DFT results

r2SCAN+rVV10 shifted to the HSE06 gap predicts that K3ZnBr5 in No. 140 has a n(0) of 1.73, an ε∞ of 3.00, a n at 589 nm of 1.76, an optical anisotropy Δn in the long-wavelength limit of 0.013, a birefringence at 589 nm of 0.014 and an Abbe number (νd) of 35.